Simulation summary

| Compound | Space group | Case | Functional | Remark | Result |
|---|---|---|---|---|---|
| H₃PO₄-mediated Al–Sb bond scission in the AlSb model cluster Al(OH)₂(H₂O)-SbH₂ in water | - | 3 added explicit waters, c(etchant) = 1 mol/L, via initial addition of the new group to the metal | ωB97M-V/C-PCM//B3LYP-D4 | this method missed its lab check; the metal has fewer neighbors than in many solids, so may react far more easily than its film; the metal may hold too few waters; ωB97M-V's barriers on metals are below measured ones | Gibbs free energy of activation ΔG‡ at 25 °C for the greatest climb from the reactants or any previously reached minimum 41.4 kJ mol⁻¹; common logarithm of the transition-state theory (TST) rate per bond per second in 1 molar etchant at 25 °C 5.5 |
| O₂* dissociation into 2 O* on the Ni/Si-terminated NiSi(111) surface | - | - | rev-vdW-DF2 | it probably has a faster way to split | breaking O–O bond length in the transition state 1.56 Å; ν‡ (magnitude of the imaginary frequency, fixed slab) 96 1/cm; net atomic Bader charges summed over the adsorbate in the transition state -1.68 e; ZPVE correction to the forward barrier height -0.03 eV |
| clean GaAs(001)-c(4×4)β | - | reaction H2O(g) → OH* + H* (dissociative adsorption) at the two atoms of one dimer (bare As and bare As), the dimer is the middle one of its block, 1.28 nm² cell | transition-state theory on RPBE//r2SCAN+rVV10 | r2SCAN+rVV10 missed its lab check on barriers | log₁₀ of the rate of crossing the barrier from the gas, per free site, in s⁻¹, at p = 1 Torr and T = 400 °C -12.9; log₁₀ of the rate of crossing the barrier from the gas, per free site, in s⁻¹, at p = 1 Torr and T = 550 °C -10.0; log₁₀ of the rate of crossing the barrier from the gas, per free site, in s⁻¹, at p = 1 Torr and T = 700 °C -7.9 |
| orthorhombic LuZn₃ | Pnma | r2SCAN-optimized geometry with lattice parameters b < a < c | HSE06 + Boltzmann transport with a constant mean free path | the same calculation in r2SCAN missed its lab check; a component's sign depends on the scattering that is assumed | weak-field ordinary Hall coefficient at 295 K with the magnetic field along the a axis 2.54 ×10⁻¹⁰ m³/C; ordinary Hall coefficient for B ∥ b and ωcτ ≪ 1 at 295 K (RH < 0 for electrons) -1.79 ×10⁻¹⁰ m³/C; low-field ordinary Hall coefficient RH at 295 K for B ∥ c 6.00 ×10⁻¹⁰ m³/C; 295 K ordinary Hall coeff. (low field, avg. over directions, − for electrons, + for holes) 2.25 ×10⁻¹⁰ m³/C |
| sphalerite-type GaN with Mg and Si occupying 16.7% and 16.7% of the cation sublattice, respectively | - | fully relaxed Ga₃₂Mg₈Si₈N₄₈ supercell, one special quasi-random structure | PBEsol | not checked against measurements | total energy difference with respect to the wurtzite phase -2.9 meV per formula unit |
| non-crystalline In-Ga oxide of metal composition In:Ga = 3:1 | - | Ga atom (bonded to 5 O; 2.79 Å from the defect) at interstitial H (charge -1; as H on metal; nearest metals In at 1.8 Å, In at 1.9 Å, Ga at 2.8 Å, Ga at 3.2 Å and In at 3.5 Å) | LAK on r2SCAN geometries | such values missed their lab check; a learned potential made the glass; usually not the lowest form at this charge | ⁷¹Ga C_Q -28.1 MHz |
| free-standing HfO₂ slab (parent phase: monoclinic P21/c, orientation: (001), cation layers: 3) | - | clean surface | HSE06 on r2SCAN+rVV10 geometries | not checked against measurements; it may have no barrier to the lower form; only metastable; the k-mesh can miss a band edge | electron affinity from the bulk band edge for the surface with the higher vacuum level 2.92 eV; electron affinity E_vac − EC (bulk EC, lower of the two faces' vacuum levels) 2.69 eV |
| otherwise H-covered Si(001)-2×1 | - | band of the scissor of SiH2 bonded to two Si (one mode per cell) at the reacting site before the step Cl* + H* → HCl(g) (with both atoms from the first of two neighbouring top atoms that aren't dimerised (SiH-Cl and SiH-H); each site atom also has an outer H), 2.4 nm² cell | PBEsol | - | harmonic frequency 849 1/cm |